Computed values

[r2SCAN] RuAsSe in P2_1, monoclinic (remark: doubtful): electron effective mass = 0.74 m_e
[PBEsol] scandium indium nitride (Sc3InN4) in C2/c, monoclinic: electron effective mass = 0.40 m_e
[r2SCAN] Cd6Se4TeS in C222, orthorhombic: electron effective mass = 0.10 m_e
[LDA] rhombohedral CaUO4 (remark: doubtful): electron effective mass = 4.37 m_e
[rev-vdW-DF2] lead tin selenide (Pb5SnSe6) in Amm2, orthorhombic, two-dimensional (2D) nanosheet, 2L (remark: doubtful): electron effective mass = 0.12 m_e
[r2SCAN] InGa4ScN6 in Pmm2: electron effective mass = 0.21 m_e
[r2SCAN+D3(BJ)] TeP2O6F2 in P-3, trigonal: electron effective mass = 1.18 m_e
[optPBE-vdW] InAl3AsSb3 in Cm, monoclinic: electron effective mass = 0.08 m_e
[MS-PBEl] intermetallic TiIrZnGa in F-43m, cubic: electron effective mass = 1.65 m_e
[r2SCAN+D3(BJ)] potassium rubidium cadmium fluoride (KRbCd2F6) in Fm-3m, cubic: electron effective mass = 0.46 m_e
[SOGGA] SnGe4S2Te3 in R3m, rhombohedral: electron effective mass = 0.34 m_e
[r2SCAN+D3(BJ)] Sb2SeTe2 in P2/m, monoclinic: electron effective mass = 0.22 m_e